compound	space group	system	functional	remark	result
HgGeF6	R-3, #148	Zn_Hg, 1 in 4	optB88-vdW	-	calculated maximum gap around the Fermi energy 2.917 eV; calculated energy gap between occupied and unoccupied states 2.917 eV
SrCoRuGe2	I-4m2	(100) surface, 8.2 Å film	TM	-	E_vac − E_VBM 4.09 eV
(110)-oriented RuV8 surface	I4/mmm, #139	18.8 Å film	r2SCAN meta-GGA	-	near-Fermi-level density of states (DOS, window half-width ≈ 0.2 eV) 1.195 states/eV per atom
ordered WS1.5Se0.5	Pc, #7	two-dimensional crystal, 1 layer	revTPSS	doubtful	CBM depth below vacuum 3.54 eV
(110)-oriented ZnAuGe surface	F-43m, #216	8.6 Å film	HSE06 hybrid DFT	doubtful	near-Fermi-level density of states (DOS, window half-width ≈ 0.2 eV) 0.353 states/eV per atom
(010)-oriented ordered In0.5Al0.5P0.5Sb0.5 surface	Cc, #9	12.7 Å film	TASK	-	CBM depth below vacuum 3.50 eV
Cd2HgO3	Cc	-	r2SCAN+D4	doubtful: it includes the strain energy of another functional's geometry	formation energy from the elements -0.98 eV/atom
(110)-oriented ordered PbSnS1.5Se0.5 surface	P4mm, #99	5.9 Å film	PET-OMat-S (machine-learned potential)	-	surface energy 0.05 J m-2
GeSe2	I-42d, #122	Mg_Ge, 1 in 16	DFT (PBEsol)	-	substitution energy E_sub 0.30 eV
Zn5Pb3Si4	P-43m	-	HSE06 hybrid DFT	-	calculated E_g 0.00 eV
(11-20)-oriented ordered Hf0.5Ti1.5BiP surface	P3m1, #156	3.7 Å film	r2SCAN meta-GGA	-	near-Fermi-level density of states (DOS, window half-width ≈ 0.2 eV) 0.674 states/eV per atom
AgPd4Sr	F-43m, #216	Zr_Sr, 1 in 4	r2SCAN meta-GGA	-	unit cell dimension a 7.560 angstrom; avg. dopant–NN distance (16 neighbors) 3.080 angstrom; change in cell volume per atom -2.285 %